r²SCAN+rVV10 run on Ge5S81Te14 glass (remark: a learned potential made the glass; its conductivities tend to be high) finished: minimum thermal conductivity κ_min at 300 K from the Cahill model = 0.28 W m⁻¹ K⁻¹, Cahill minimum lattice thermal conductivity κ_min at high temperature = 0.29 W m⁻¹ K⁻¹, longitudinal sound speed c_L = 2.35 km s⁻¹, transverse sound velocity = 1.20 km s⁻¹
r²SCAN+rVV10 run on Si–N–H glass (78 at.% Si, 6 at.% N and 16 at.% H, 2.285 g/cm3) (remark: a learned potential made the glass) finished: minimum thermal conductivity κ_min at 300 K from the Cahill model = 1.1 W m⁻¹ K⁻¹, Cahill minimum lattice thermal conductivity κ_min at high temperature = 1.4 W m⁻¹ K⁻¹, longitudinal sound speed c_L = 7.41 km s⁻¹, transverse sound velocity = 4.21 km s⁻¹
r²SCAN+rVV10 run on Zr0.5Nb0.3La0.2O2.05 glass (remark: a learned potential made the glass) finished: minimum thermal conductivity κ_min at 300 K from the Cahill model = 0.93 W m⁻¹ K⁻¹, Cahill minimum lattice thermal conductivity κ_min at high temperature = 1.0 W m⁻¹ K⁻¹, longitudinal sound speed c_L = 5.14 km s⁻¹, transverse sound velocity = 2.68 km s⁻¹
r²SCAN+rVV10 run on Si0.37Al0.33La0.3O1.685 glass (remark: a learned potential made the glass) finished: minimum thermal conductivity κ_min at 300 K from the Cahill model = 0.94 W m⁻¹ K⁻¹, Cahill minimum lattice thermal conductivity κ_min at high temperature = 1.1 W m⁻¹ K⁻¹, longitudinal sound speed c_L = 5.26 km s⁻¹, transverse sound velocity = 2.82 km s⁻¹
r²SCAN+rVV10 run on Si0.73Y0.11Al0.1Mg0.06OxNy glass (N/(N+O) = 0.2) (remark: a learned potential made the glass) finished: minimum thermal conductivity κ_min at 300 K from the Cahill model = 1.2 W m⁻¹ K⁻¹, Cahill minimum lattice thermal conductivity κ_min at high temperature = 1.5 W m⁻¹ K⁻¹, longitudinal sound speed c_L = 6.78 km s⁻¹, transverse sound velocity = 3.84 km s⁻¹
r²SCAN+rVV10 run on Si0.59Sr0.33Ca0.08O1.59 glass (remark: a learned potential made the glass) finished: minimum thermal conductivity κ_min at 300 K from the Cahill model = 0.89 W m⁻¹ K⁻¹, Cahill minimum lattice thermal conductivity κ_min at high temperature = 0.99 W m⁻¹ K⁻¹, longitudinal sound speed c_L = 5.01 km s⁻¹, transverse sound velocity = 2.78 km s⁻¹
r²SCAN+rVV10 run on Se37Si34Te29 glass (remark: a learned potential made the glass; its conductivities tend to be high) finished: minimum thermal conductivity κ_min at 300 K from the Cahill model = 0.25 W m⁻¹ K⁻¹, Cahill minimum lattice thermal conductivity κ_min at high temperature = 0.25 W m⁻¹ K⁻¹, longitudinal sound speed c_L = 2.25 km s⁻¹, transverse sound velocity = 1.24 km s⁻¹
r²SCAN+rVV10 run on amorphous Ta63Ti37 oxide (remark: a learned potential made the glass) finished: minimum thermal conductivity κ_min at 300 K from the Cahill model = 0.84 W m⁻¹ K⁻¹, Cahill minimum lattice thermal conductivity κ_min at high temperature = 0.92 W m⁻¹ K⁻¹, longitudinal sound speed c_L = 4.40 km s⁻¹, transverse sound velocity = 2.40 km s⁻¹